DFT results

Task: estimate the r²SCAN with independent particles and HSE06's gap result for Hg6(PF6)Te4F3 in I4/m.
Answer: electronic permittivity by independent particles 5.05, Abbe number 9.7, spread of the onset of absorption between polarisations 0.33 eV and limiting solar efficiency of a film 500 nm thick 1.5 %

Task: estimate the an independent-particle absorption spectrum (r²SCAN, shifted to HSE06's gap) result for KAg3S2 in Fd-3m.
Answer: electronic permittivity by independent particles 5.66, long-wave birefringence by independent particles 0.000, long-wave refractive index by independent particles 2.38, spread of the onset of absorption between polarisations 0.00 eV and calculated height of the onset of absorption above the band gap 0.44 eV

Q: What does an independent-particle absorption spectrum (r²SCAN, shifted to HSE06's gap) give for rhombohedral germanium telluride?
A: The electronic permittivity by independent particles is 33.98, the spread of the onset of absorption between polarisations is 0.15 eV and the calculated height of the onset of absorption above the band gap is 0.20 eV.
Measurements on it find an electronic permittivity of 36 (295 K).

Q: What does r²SCAN with independent particles and r²SCAN's gap give for monoclinic NiP2 in C2/c?
A: The electronic permittivity by independent particles is 21.95 and the spread of the onset of absorption between polarisations is 0.51 eV.

Q: What does r²SCAN with independent particles and HSE06's gap give for rhombohedral Os3RuSi4 in R3 (gap: HSE06, wavelength: 589, thickness: 500)?
A: The electronic permittivity by independent particles is 20.19.

Q: What does r²SCAN+rVV10 with independent particles and HSE06's gap give for trigonal CdAgLaP2 in P3m1 (gap: HSE06, wavelength: 589, thickness: 500)?
A: The electronic permittivity by independent particles is 12.76.

Q: What does r²SCAN+rVV10 with independent particles and HSE06's gap give for RaTeI in P21/c?
A: The electronic permittivity by independent particles is 7.14, the spread of the onset of absorption between polarisations is 1.26 eV, the limiting solar efficiency of a film 500 nm thick is 18.7 % and the absorption coefficient at 589 nm is 35.41 per μm.

Q: What does an independent-particle absorption spectrum (r²SCAN+rVV10, shifted to HSE06's gap) give for cubic BaKSb in F-43m?
A: The electronic permittivity by independent particles is 5.89, the long-wave birefringence by independent particles is 0.000, the long-wave refractive index by independent particles is 2.43, the spread of the onset of absorption between polarisations is 0.00 eV and the calculated height of the onset of absorption above the band gap is 0.15 eV.